First-principles data

Crystal  Symmetry  Case  Functional  Computed least direct gap [eV]
AlBS3  Cc  -  HSE06 hybrid DFT  3.24
NaNbO2F2  Pc  no spin  r2SCAN+rVV10  3.59
LiAlMo2O8  C2  -  r2SCAN meta-GGA  4.72
LiCrTe2  P-3m1  -  r2SCAN+rVV10  0.91